First-principles data

Within HSE06 with independent particles, orthorhombic GeSe (Cmc21, #36) (wavelength: 2000) is found to have an optical absorption coefficient at 2000 nm (HSE06 bands) of 0 per μm and a HSE06 high-frequency dielectric constant in the independent-particle approximation of 19.89.